| Compound | Space group | Case | Theory | Remark | Result |
|---|---|---|---|---|---|
| monoclinic zirconium dioxide | - | N_i defect, spin magnetic moments of 1 and 0 μB in charge states 0 and -1, respectively, metastable in charge state 0 | DD-r2SCAN + one-dimensional multiphonon theory with HSE06 coupling | one charge is never the lowest (negative U); the host also self-traps holes; from an extrapolated curve; other routes probably dominate; depends on where the coupling is taken; such values missed their lab check badly, and real capture can be far faster | direct multiphonon capture cross-section at 300 K (hole capture at charge -1) 6e-18 cm² |
| monoclinic hafnia | P2_1/c | Nb_Hf-H_i associate, spin magnetic moments of 1 and 0 μB in charge states +1 and 0, respectively, metastable in charge state +1 | DD-r2SCAN + one-dimensional multiphonon theory with HSE06 coupling | a lower electronic state was found; one vibration describes it poorly; the host also self-traps holes; such values missed their lab check badly, and real capture can be far faster | direct multiphonon capture cross-section at 300 K (hole capture at charge 0) 7.8e-19 cm² |
| bixbyite indium(III) oxide | - | As_O defect, net spin moment: 1 μB for charge +2, 0 μB for charge +1 | HSE06 + one-dimensional multiphonon theory | it has rearranged away from the named sites; one charge is never the lowest (negative U); other routes probably dominate; such values missed their lab check badly, and real capture can be far faster | direct multiphonon capture cross-section at 300 K (electron capture at charge +2) 5.6e-15 cm²; direct multiphonon capture cross-section at 150 K (electron capture at charge +2) 9e-15 cm²; direct multiphonon capture cross-section at 450 K (electron capture at charge +2) 4.1e-15 cm²; direct multiphonon capture coefficient at 300 K (electron capture at charge +2) 1.4e-07 cm³/s; activation energy of the capture cross-section near 300 K (electron capture at charge +2) -0.02 eV |
| tetragonal STO | - | Cu_Ti defect, net spin moment: 2 μB for charge -1, 1 μB for charge -2 | HISS + one-dimensional multiphonon theory with HSE06 coupling | the carrier changes its orbital on the way; depends on the cell's size; may include a distortion of the host itself; other routes probably dominate; such values missed their lab check badly, and real capture can be far faster | direct multiphonon capture cross-section at 300 K (hole capture at charge -2) 3.6e-15 cm² |
| α-Al2O3 | R-3c | Au on Al's site, net spin 1 μB at charge +1 and 2 μB at charge 0 | HSE06 + one-dimensional multiphonon theory | from an extrapolated curve; other routes probably dominate; depends on where the coupling is taken; such values missed their lab check badly, and real capture can be far faster | direct multiphonon capture cross-section at 300 K (hole capture at charge 0) 3.8e-21 cm²; direct multiphonon capture cross-section at 150 K (hole capture at charge 0) 3e-21 cm²; direct multiphonon capture cross-section at 450 K (hole capture at charge 0) 6.7e-21 cm²; direct multiphonon capture coefficient at 300 K (hole capture at charge 0) 3e-14 cm³/s; activation energy of the capture cross-section near 300 K (hole capture at charge 0) 0.03 eV |
| zinc oxide | - | Pt_Zn defect, net spin moment: 1 μB for charge +1, 0 μB for charge 0 | HISS + one-dimensional multiphonon theory with HSE06 coupling | the spin is unsure; near or past the s-wave limit, so it only shows fast capture; such values missed their lab check badly, and real capture can be far faster | direct multiphonon capture cross-section at 300 K (electron capture at charge +1) 2.6e-13 cm² |
| HfZrO4 | Pc | Y on Zr's site next to interstitial H, net spin 0 μB at charge 0 and 1 μB at charge -1 | r2SCAN + one-dimensional multiphonon theory with HSE06 coupling | one charge is never the lowest (negative U); one charge would lose its carrier to a band; from an extrapolated curve; such values missed their lab check badly, and real capture can be far faster | direct multiphonon capture cross-section at 300 K (electron capture at charge 0) 1.7e-19 cm² |
| gallium phosphide | - | Ga_P defect, net spin moment: 2 μB for charge 0, 1 μB for charge -1 | HSE06 + one-dimensional multiphonon theory | the spin is unsure; the carrier changes its orbital on the way; from an extrapolated curve; other routes probably dominate; such values missed their lab check badly, and real capture can be far faster | direct multiphonon capture cross-section at 300 K (hole capture at charge -1) 1.7e-18 cm²; direct multiphonon capture cross-section at 150 K (hole capture at charge -1) 5.5e-20 cm²; direct multiphonon capture cross-section at 450 K (hole capture at charge -1) 1.9e-17 cm²; direct multiphonon capture coefficient at 300 K (hole capture at charge -1) 2.5e-11 cm³/s; activation energy of the capture cross-section near 300 K (hole capture at charge -1) 0.15 eV |
| wurtzite GaN | P63mc | P on N's site next to a vacancy of N, net spin 0 μB at charge +1 and 1 μB at charge 0, in a metastable form at charge +1 | HSE06 + one-dimensional multiphonon theory | other routes probably dominate; such values missed their lab check badly, and real capture can be far faster | direct multiphonon capture cross-section at 300 K (electron capture at charge +1) 9.6e-15 cm²; direct multiphonon capture cross-section at 150 K (electron capture at charge +1) 2e-14 cm²; direct multiphonon capture cross-section at 450 K (electron capture at charge +1) 6.2e-15 cm²; direct multiphonon capture coefficient at 300 K (electron capture at charge +1) 2.5e-07 cm³/s; activation energy of the capture cross-section near 300 K (electron capture at charge +1) -0.03 eV |
| rutile SnO2 | P42/mnm | Mn on Sn's site, net spin 3 μB at charge 0 and 4 μB at charge -1 | r2SCAN + one-dimensional multiphonon theory with HSE06 coupling | one charge would lose its carrier to a band; other routes probably dominate; such values missed their lab check badly, and real capture can be far faster | direct multiphonon capture cross-section at 300 K (hole capture at charge -1) 7.6e-22 cm² |
| 4H-SiC | P63mc | Si on C's site next to interstitial F, on the hexagonal site of C, net spin 1 μB at charge 0 and 0 μB at charge -1 | DD-r2SCAN + one-dimensional multiphonon theory with HSE06 coupling | one charge is never the lowest (negative U); such values missed their lab check badly, and real capture can be far faster | direct multiphonon capture cross-section at 300 K (electron capture at charge 0) 1.1e-21 cm² |
| indium phosphide | - | Rh_In defect, net spin moment: 2 μB for charge 0, 3 μB for charge -1 | HISS + one-dimensional multiphonon theory with HSE06 coupling | the spin is unsure; such values missed their lab check badly, and real capture can be far faster | direct multiphonon capture cross-section at 300 K (electron capture at charge 0) 6.2e-24 cm² |